DFT results

When oxygen incorporated on the fluorine sublattice in cubic Y3KF10 (32f lattice site located at 0.39, 0.39, 0.39) is calculated with r²SCAN with HSE06 band edges, the transition level above valence band (+3/+2) is 0.34 eV, the transition level below conduction band (+3/+2) is 8.83 eV, the transition level above valence band (+2/+1) is 1.40 eV, the transition level below conduction band (+2/+1) is 7.76 eV, the transition level above valence band (+1/0) is 1.60 eV and the transition level below conduction band (+1/0) is 7.56 eV.
When O on F's site in AgSO3F (P21) (site 2a at 0.26 0.12 0.53) is calculated with DD-RSH-CAM (remark: further charges may be stable), the transition level above valence band (0/-1) is 2.69 eV and the transition level below conduction band (0/-1) is 4.69 eV.
We ran HSE06 on lithium incorporated on the mercury sublattice in BeHgS2 (#33) and found that its transition level above valence band (+1/-1) is 0.53 eV and its transition level below conduction band (+1/-1) is 2.04 eV.
We ran DD-RSH-CAM on nickel incorporated on the tungsten sublattice in tungstia (#113) (remark: The perfect crystal gains by a distortion that a defect or a carrier set off in another calculation, so it is probably unstable at 0 K, and these numbers are for the undistorted form) and found that its transition level above valence band (-2/-4) is 2.25 eV and its transition level below conduction band (-2/-4) is 1.14 eV.
We ran HSE06 on B on Si's site in SiSe2 (I-42d) (remark: further charges may be stable) and found that its transition level above valence band (0/-1) is 0.62 eV and its transition level below conduction band (0/-1) is 2.66 eV.
We ran r²SCAN with HSE06 band edges on the calcium self-interstitial in potassium calcium trifluoride (#62) (remark: further charges may be stable) and found that its transition level above valence band (+2/+1) is 7.96 eV, its transition level below conduction band (+2/+1) is 1.01 eV, its transition level above valence band (+1/0) is 8.02 eV and its transition level below conduction band (+1/0) is 0.94 eV.
When oxygen incorporated on the nitrogen sublattice in Zr2N2Se (#194) is calculated with r²SCAN with HSE06 band edges (remark: Its formation energy is below zero at every Fermi level, so either the crystal takes up this defect in bulk, or a competing phase that would limit it isn't listed), the transition level above valence band (+1/0) is 1.14 eV and the transition level below conduction band (+1/0) is 0.01 eV.
When aluminum incorporated on the hafnium sublattice in Hf3GeO8 (#215) is calculated with r²SCAN with HSE06 band edges, the transition level above valence band (0/-1) is 1.34 eV and the transition level below conduction band (0/-1) is 4.76 eV.